Simulation summary

Hg2MnPN4 [Fmm2] by DFT-PBEsol → volume 12.6 Å3/atom